First-principles data

formula; symmetry; functional; E_form [eV atom⁻¹]
AuCoIn4; P4/mmm, tetragonal; DFT-r2SCAN; -0.10